PuI<sub>2</sub>Br [Immm, #71] by r2SCAN+rVV10 -> m<sub>e</sub>* 6.00 m_0
SrHfV<sub>2</sub>O<sub>8</sub> [C2/m, #12] by DFT (r2SCAN) -> elastic modulus c<sub>44</sub> 46.7 GPa, elastic modulus c<sub>55</sub> 30.1 GPa, elastic modulus c<sub>66</sub> 28.3 GPa, elastic modulus c<sub>15</sub> -21.1 GPa, elastic modulus c<sub>25</sub> -11.6 GPa, elastic modulus c<sub>35</sub> -3.2 GPa
NiTi(PO4)2 [P21/m] by r2SCAN+U -> maximum local spin magnetic moment μ<sub>spin</sub> within a sphere 1.71 μ_B
Na<sub>2</sub>MgZnF<sub>6</sub> [P2<sub>1</sub>/c, #14] by DFT (r2SCAN) -> energy separation between the two highest valence bands 0.00 eV
TiTa<sub>5</sub>Nb<sub>2</sub> [I4/mmm, #139] by DFT (r2SCAN) -> mean atomic volume 17.9 Å3/atom
Sc6GaTe5 [C2/m] by r2SCAN+rVV10 -> Drude plasma frequency 3.34 eV, √⟨v_F²⟩ 4.40 ×10⁵ m/s, product of resistivity and mean free path 20.1 ×10⁻¹⁶ Ω m², ħω_p,min 3.18 eV, Drude plasma energy (maximum over directions) 3.41 eV, ρ × λ (best axis) 18.8 ×10⁻¹⁶ Ω m²
Tl<sub>3</sub>BiSe<sub>4</sub> [R-3m, #166] by r2SCAN+rVV10 -> Drude plasma frequency 0.31 eV, √⟨v_F²⟩ 2.45 ×10⁵ m/s, ħω_p,min 0.26 eV, Drude plasma energy (maximum over directions) 0.38 eV, ρ × λ (best axis) 964 ×10⁻¹⁶ Ω m²
Sc<sub>2</sub>Fe<sub>2</sub>Co<sub>15</sub> [R-3m, #166] by DFT (r2SCAN) -> average Bader volume of Sc 10.8 Å³, average Bader volume of Fe 11.4 Å³, average Bader volume of Co 12.5 Å³
ScPdAl [P-62m, #189] by DFT (r2SCAN) -> CIELAB lightness 81, colour parameter a* 1, CIELAB b* (+ yellow, − blue) 6, CIELAB chroma 6
Ca2Pd6Zn9 [P6/mmm] by DFT (r2SCAN) -> free-carrier plasma energy without interband screening 4.94 eV, lowest principal unscreened plasma frequency 3.72 eV, first (lowest) plasmon energy 7.05 eV, Q<sub>LSP</sub> (−ε′/ε″) at 633 nm 0.88, total solar absorptance of an opaque surface 34 %, T<sub>lum</sub> (film thickness 10 nm) 35 %
BaRhH<sub>3</sub> [C222<sub>1</sub>, #20] by DFT (r2SCAN) -> main component V<sub>zz</sub> of the EFG tensor at Ba -7.74 ×10²¹ V/m², quadrupole asymmetry parameter for barium 0.10, unsigned quadrupole coupling constant (QCC) of Ba 44.2 MHz, highest nuclear quadrupole resonance frequency of barium 22.1 MHz, main component V<sub>zz</sub> of the EFG tensor at Rh 11.5 ×10²¹ V/m², quadrupole asymmetry parameter for rhodium 0.22
C2H7CeO8S [P-1] by r2SCAN+rVV10 -> H–O nearest-neighbor distance 0.98 Å, H–C nearest-neighbor distance 1.08 Å, C–O nearest-neighbor distance 1.27 Å, O–S nearest-neighbor distance 1.48 Å, Ce–O nearest-neighbor distance 2.43 Å
Cs<sub>2</sub>LiFe(CN)<sub>6</sub> [Fm-3m, #225] by DFT (r2SCAN) -> quadrupole asymmetry parameter for iron 0.00, main component V<sub>zz</sub> of the EFG tensor at C -5.62 ×10²¹ V/m², quadrupole asymmetry parameter for carbon 0.00, main component V<sub>zz</sub> of the EFG tensor at N -8.14 ×10²¹ V/m², quadrupole asymmetry parameter for nitrogen 0.16, unsigned quadrupole coupling constant (QCC) of N 4.03 MHz
Mn3CoRh2As3 [Amm2] by DFT (r2SCAN) (remark: metallic, and in good metals electrons carry most of the heat) -> K/G 2.30, P-wave velocity V<sub>P</sub> 4.85 km s⁻¹, v<sub>t</sub> 2.54 km s⁻¹, average sound velocity 2.84 km s⁻¹, characteristic Debye temperature Θ 347 K, κ<sub>min</sub> 0.93 W/(m·K)
Sc<sub>2</sub>TeSe [P6<sub>3</sub>/mmc, #194] by DFT (r2SCAN) -> main component V<sub>zz</sub> of the EFG tensor at Se -1.04 ×10²¹ V/m², quadrupole asymmetry parameter for selenium 0.00
Sr<sub>2</sub>Pd<sub>4</sub>GaGe<sub>3</sub> [P-4m2, #115] by DFT (r2SCAN) -> electronic density of states at the Fermi level N(E<sub>F</sub>) 0.51 per eV per atom